r2SCAN+rVV10 run on dehydrated amorphous SiO₂ with strained, exposed Si sites and 1.4 free OH/nm², surface Si atom (bonded to 3 O, and to C of the adsorbate; 1.4 Å below the adsorbate-free surface's top heavy atom) beside reacted HfCp2Me2 (split into C11H13Hf (on O) and CH3 (on Si)), adsorbed at an areal density of 0.69/nm² (remark: one small patch, and a learned potential made the glass; the surface is metastable, as it has a lower form; other products may be lower) finished: shortest Si–O bond length = 1.62 Å, max. Si-O bond distance = 1.68 Å, length of the Si-C bond to the adsorbed species = 1.83 Å